Simulation summary

According to r²SCAN, Zn$_{3}$Hg$_{2}$Be$_{2}$Te$_{7}$ (R3m) has an energy of formation of -0.38 eV per atom.
According to LDA, CaIn2PbI3Br3 (P1) (remark: doubtful: it includes the strain energy of another functional's geometry) has an energy of formation of -1.19 eV per atom.
According to r²SCAN, ordered Mg$_{0.5}$Cd$_{0.5}$SnP$_{2}$ (I$\bar{4}$) has an energy of formation of -0.29 eV per atom.
According to PBEsol, SnPb$_{7}$Te$_{8}$ (P4/mmm) has an energy of formation of -0.36 eV per atom.